DFT results

DFT-LDA run on In2TeSe (P3m1) finished: volume = 31.1 Å^3/atom
DFT-LDA run on Fe6Co3PdNi2 (Cmmm) (remark: doubtful: it includes the strain energy of another functional's geometry) finished: enthalpy of formation = 0.05 eV atom⁻¹
GGA-PBE run on Ge3Si3N8 (C2), Ga substituting for Si (site 2 of 2), 1 in 6 finished: computed largest energy gap near the Fermi level = 2.845 eV, computed gap between the highest occupied and lowest unoccupied levels = 0.000 eV
r2SCANh run on SnSiGe₂ (P1, no. 1), neutral silicon-on-germanium antisite (Si_{Ge}) (site 4 of 4), periodic cell with 32 atoms (remark: doubtful: the step to a band edge, which was taken from another method's bands, may not hold here) finished: computed largest energy gap near the Fermi level = 0.597 eV, computed gap between the highest occupied and lowest unoccupied levels = 0.597 eV